First-principles data

Calculations on the reaction O-H* + TiI4 → O-TiI3* + HI (first ligand exchange) on hydroxylated monoclinic HfO2(-111), with 2.3 terminal OH and 2.3 bridging OH per nm² (1.31 nm² cell) with transition-state theory on r2SCAN+rVV10 (remark: this method missed its lab check on barriers; a lower path may exist) yield a log10 of the rate constant of crossing the barrier in s⁻¹ (from an intermediate, 100 °C) of 1.6, a log10 of the rate constant of crossing the barrier in s⁻¹ (from an intermediate, 200 °C) of 4.0, a log10 of the rate constant of crossing the barrier in s⁻¹ (from an intermediate, 300 °C) of 5.6 and a log10 of the rate constant of crossing the barrier in s⁻¹ (from an intermediate, 400 °C) of 6.7.
Calculations on the reaction OH* + NH3 → NH2* + H2O (surface group's replacement) on α-cristobalite SiO2(101) surface with 4.9 single silanol groups/nm² (1.63 nm² cell) with rev-vdW-DF2//r2SCAN+rVV10 (remark: not checked against measurements; a higher saddle may lie on the way) yield an activation barrier (from the adsorbed state) of 1.65 eV, a transition-state energy (relative to the separated reactants) of 0.95 eV and a reverse barrier (from the adsorbed products) of 1.23 eV.